## AgAlF6 (R-3)
r2SCAN+rVV10 results
largest atomic moment: 1.01 μB
magnetisation: 0.26 T
lead of parallel spins over the best other order: 5 meV per magnetic atom

## AgLu₂LiTe₄ (P4̄, tetragonal)
HSE06 hybrid DFT results
calculated band gap: 1.34 eV

## KLaBi2O5 (Pnma)
r2SCAN meta-GGA results
density: 6.58 g/cm³
energy above competing phases: 62 meV/atom
cohesive energy: 4.63 eV/atom

## Mg₂BiLi₃O₆ (C2/m, monoclinic), (131) facet
r2SCAN+rVV10 results
ionization potential: 5.62 eV